According to PET-OMat-S (machine-learned potential), Mg₆CuZn in I4/mmm, tetragonal has a bulk modulus B of 41 GPa.

According to DFT (PBEsol), ZnHfBi in P4/nmm has a bulk modulus B of 77 GPa.